compound; symmetry; case; functional; remark; formation energy from the elements [eV atom⁻¹]
Ta3SbO10; #25; -; DFT (PBE); doubtful: it includes the strain energy of another functional's geometry; -2.42
MgCo2O3; P3m1; -; RPBE; "not the ground state; doubtful: it includes the strain energy of another functional's geometry"; -1.16
ordered Sc0.875Al0.125N; #42; -; DFT (PBEsol); -; -1.82
InGaNAs; #6; -; PET-OMat-S (machine-learned potential); -; -0.03
Si5CGe4; #44; -; DFT (PBE); doubtful: it includes the strain energy of another functional's geometry; 0.15
Ta3Nb2C5; C2/m; -; DFT (PBEsol); doubtful: it includes the strain energy of another functional's geometry; -0.66
AuCu2Pt intermetallic; #216; -; SevenNet-l3i5 (machine-learned potential); -; 0.04
Hf3Ti3AuAl2; Amm2; -; MACE-MPA-0 (machine-learned potential); -; -0.24
yttrium scandium indium nitride YSc6InN8; #65; -; r2SCAN meta-GGA; doubtful: it includes the strain energy of another functional's geometry; -1.87
RuNiPtAl2 intermetallic; #107; -; WC; doubtful: it includes the strain energy of another functional's geometry; -0.30
CdNi3O4; C2/m; -; DFT (PBEsol); -; -0.67
Mn5SbFe2O12; Cm; -; PBE+U; -; -1.83
MoSeTe; #186; -; r2SCAN+rVV10; -; -0.51
yttrium scandium indium nitride YScInN3; #65; -; rSCAN; doubtful: it includes the strain energy of another functional's geometry; -1.33
Au2In3Sn intermetallic; #166; R-3m order with 25% unlike pairs; revPBE; doubtful: it includes the strain energy of another functional's geometry; -0.19
zinc cadmium selenide Zn2CdSe3; #36; -; rSCAN; doubtful: it includes the strain energy of another functional's geometry; -0.81
ordered PbHf0.5Ti0.5O3; #44; -; DFT (PBEsol); -; -2.53
In4C2Ge; #160; -; optB86b-vdW; doubtful: it includes the strain energy of another functional's geometry; 0.79
platinum mercury silicide PtHgSi; #216; -; SevenNet-l3i5 (machine-learned potential); -; -0.02
copper gallium oxide (CuGaO2); #156; -; PBE+D3; -; -1.06
B2NSb; #187; -; rev-vdW-DF2; -; 1.59
ordered NbAs0.25P0.75; #5; -; SevenNet-0 (machine-learned potential); -; -0.87
HfPtSe2Te2; #6; -; r2SCAN+rVV10; doubtful: it includes the strain energy of another functional's geometry; -0.75
ordered SnSe0.25Te1.75; #6; -; DFT-LDA; doubtful: it includes the strain energy of another functional's geometry; -0.13